Simulation summary

ωB97M-V//r2SCAN+rVV10 with a CCSD(T) cluster correction run on H-covered Si(001)-2×1, with its top layer of Ge, reaction H* + H* → H2(g) (recombinative desorption) at the two atoms of one dimer (Ge-H and Ge-H), lateral cell area of 2.36 nm² (remark: r2SCAN+rVV10 missed its lab check on barriers) finished: activation barrier = 2.55 eV, reverse reaction barrier relative to the adsorbed product state = 1.02 eV
rev-vdW-DF2 on r2SCAN+rVV10 geometries run on amorphous SiO2 of ordinary density, built by bond switching, reaction Si-O + HF → Si-F + H-O of one molecule with one Si-O bond, at the bond with the lowest transition state found (remark: barely checked against measurements; the glass is a bond-switching model; probably about 0.2 eV too low, to judge by coupled cluster on molecules; the attacked bond doesn't fully break) finished: energy barrier relative to the most stable pre-reaction complex at the bond = 0.57 eV